formula, space group, theory, result
BeAlAsSe, Pmn2_1, r2SCAN+rVV10, density 3.96 g/cm³; cohesive energy 4.07 eV/atom
ScCo2B2, Fddd, r2SCAN, density 5.57 g/cm³; energy above competing phases 128 meV/atom; cohesive energy 5.58 eV/atom; states at Fermi level 0.48 per eV per atom
CoFe3S4, I-42m, r2SCAN, density 3.97 g/cm³; cohesive energy 4.32 eV/atom; states at Fermi level 0.033 per eV per atom
CaZn2Ge2, I4/mmm, r2SCAN, density 5.47 g/cm³; cohesive energy 2.93 eV/atom; states at Fermi level 0.206 per eV per atom
Fe2Si3, P-4c2, r2SCAN, density 5.55 g/cm³; energy above competing phases 106 meV/atom; cohesive energy 4.84 eV/atom
ZnPt3O7, P6_3, r2SCAN, density 9.70 g/cm³; cohesive energy 4.24 eV/atom
TiSnO4, Pnc2, r2SCAN, density 5.75 g/cm³; energy above competing phases 26 meV/atom; cohesive energy 5.79 eV/atom
SrNb3O8, Amm2, r2SCAN, density 5.04 g/cm³; energy above competing phases 66 meV/atom; cohesive energy 6.63 eV/atom; states at Fermi level 0.20 per eV per atom